r2SCAN meta-GGA gives the Mössbauer signal from 193Ir nuclei in zirconium iridium nitride (Zr6IrN4) in #63 an isomer shift (IS) at the Ir site relative to Ir metal of 2.37 mm/s.

r2SCAN meta-GGA gives 6H-perovskite Ba3EuRu2O9 a mean Bader atomic volume of barium of 23.4 Å^3, a mean Bader atomic volume of europium of 14.6 Å^3, a mean Bader atomic volume of ruthenium of 9.9 Å^3 and a mean Bader atomic volume of oxygen of 13.4 Å^3.

r²SCAN+rVV10 predicts that Ge2Br3Cl in #12 has an electron effective mass m* of 0.48 m_0.

r2SCAN meta-GGA predicts that V6MoAl intermetallic in #38 has a resistivity–mean free path product along the worst axis of 17.9 ×10⁻¹⁶ Ω m².

r2SCAN meta-GGA predicts that Ca2Ni3Cu4 intermetallic in #69 has a partial DOS of Ca 3d states at E_F per eV and Ca atom of 0.24, a partial DOS of Ni 3d states at E_F per eV and Ni atom of 0.70 and a partial DOS of Cu 3d states at E_F per eV and Cu atom of 0.082.

r²SCAN+rVV10 gives AgAsSe2 in #148 a mean Bader atomic volume of silver of 20.5 Å^3, a mean Bader atomic volume of arsenic of 22.9 Å^3 and a mean Bader atomic volume of selenium of 26.1 Å^3.

r²SCAN+rVV10 predicts that thallium cerium telluride (Tl3CeTe3) in #11 has an abs(m_spin) on Ce (SOC) of 1.04 μ_B.

r2SCAN meta-GGA gives Mg2Ni3Al intermetallic in #194 an unscreened intraband plasma energy of 4.73 eV, a minimum principal-axis bare plasma energy ħω_p,min of 3.73 eV, a lowest bulk plasmon energy of 14.48 eV, a plasmonic quality factor −ε_1/ε_2 at 633 nm of 0.54, a fraction of incident sunlight absorbed by an opaque specimen of 36 % and a daylight transmittance of a 10 nm film of 31 %.

r²SCAN+rVV10 gives barium zinc tin fluoride (BaZnSn2F8) in #2 a band gap pressure coefficient of -109 meV/GPa, a calculated ∂E_g/∂(ln V) of 3.64 eV, a calculated direct band gap deformation potential ∂E_g,dir/∂ln V of 3.04 eV and a bulk modulus under hydrostatic loading of 33.3 GPa.

r2SCAN meta-GGA gives scandium cobalt gallium carbide (Sc2CoGaC) in #123 a magnetic moment per atom of 0.00 μB per atom.

r2SCAN meta-GGA gives niobium copper silicide (NbCuSi) in #62 a mean Bader atomic volume of niobium of 14.3 Å^3, a mean Bader atomic volume of copper of 12.5 Å^3 and a mean Bader atomic volume of silicon of 15.0 Å^3.

r2SCAN meta-GGA predicts that Mg3Rh3Si8 in F-43m has an unscreened intraband plasma energy of 2.37 eV, a lowest bulk plasmon energy of 18.88 eV, a fraction of incident sunlight absorbed by an opaque specimen of 49 %, a daylight transmittance of a 10 nm film of 28 % and a ⟨ε_2^inter⟩ (800–2500 nm) of 21.